Calculated properties

Within r2SCAN+rVV10 with HSE06 band edges, BaMg2Bi2(10-11) (P-3m1) on Si3N4(10-10) (P31c) is found to have a valence band lineup (BaMg2Bi2 measured from Si3N4) of 3.30 eV and a conduction band lineup (BaMg2Bi2 measured from Si3N4) of -2.27 eV. Within r2SCAN+rVV10 with HSE06 band edges, P3121 AlAsO4(0001) on P3121 GaPO4(0001), fit 2 is found to have a valence band lineup (AlAsO4 measured from GaPO4) of -0.330 eV and a conduction band lineup (AlAsO4 measured from GaPO4) of -0.813 eV. Within r2SCAN+rVV10 with HSE06 band edges, Fm-3m LiBr(110) on F-43m SiGe(110), fit 2 is found to have a valence band lineup (LiBr measured from SiGe) of -3.21 eV and a conduction band lineup (LiBr measured from SiGe) of 1.92 eV. Within r2SCAN+rVV10 with HSE06 band edges, Fm-3m Ar(100) on P21/m V2O5(001), fit 2 is found to have a valence band lineup (Ar measured from V2O5) of -1.19 eV and a conduction band lineup (Ar measured from V2O5) of 6.39 eV. GaAs(110) (F-43m) on Cu3VSe4(110) (P-43m) was studied in r2SCAN+rVV10 with HSE06 band edges, where its valence band lineup (GaAs measured from Cu3VSe4) equals 0.169 eV and its conduction band lineup (GaAs measured from Cu3VSe4) equals -0.222 eV. Within r2SCAN+rVV10 with HSE06 band edges, R-3 ZnGeO3(0001) on C2/m In2Ge2O7(010) is found to have a valence band lineup (ZnGeO3 measured from In2Ge2O7) of -0.165 eV and a conduction band lineup (ZnGeO3 measured from In2Ge2O7) of 0.420 eV. Within r2SCAN+rVV10 with HSE06 band edges, Fm-3m CaO(100) on Fm-3m Mg2Sn(111) is found to have a valence band lineup (CaO measured from Mg2Sn) of -3.83 eV and a conduction band lineup (CaO measured from Mg2Sn) of 1.44 eV. Within r2SCAN+rVV10 with HSE06 band edges, NaBr(110) (Fm-3m) on InGaAs2(100) (P-4m2) [zincblende (110)], fit 2 is found to have a valence band lineup (NaBr measured from InGaAs2) of -2.82 eV and a conduction band lineup (NaBr measured from InGaAs2) of 1.96 eV. Within r2SCAN+rVV10 with HSE06 band edges, GdGaO3(110) (Pnma) on MoS2(0001) (P6_3/mmc) (remark: 4f levels left out) is found to have a valence band lineup (GdGaO3 measured from MoS2) of -2.17 eV and a conduction band lineup (GdGaO3 measured from MoS2) of 2.21 eV. BaZrO3(100) (Pm-3m) on SrZrO3(100) (Pm-3m) was studied in r2SCAN+rVV10 with HSE06 band edges, where its valence band lineup (BaZrO3 measured from SrZrO3) equals -0.0463 eV and its conduction band lineup (BaZrO3 measured from SrZrO3) equals -0.216 eV. SrF2(110) (Fm-3m) on PrScO3(001) (Pnma) was studied in r2SCAN+rVV10 with HSE06 band edges (remark: 4f levels left out), where its valence band lineup (SrF2 measured from PrScO3) equals -3.83 eV and its conduction band lineup (SrF2 measured from PrScO3) equals -0.823 eV. Pnma SrH2(011) on R-3m Cs2O(10-14) was studied in r2SCAN+rVV10 with HSE06 band edges, where its valence band lineup (SrH2 measured from Cs2O) equals -0.953 eV and its conduction band lineup (SrH2 measured from Cs2O) equals 0.990 eV.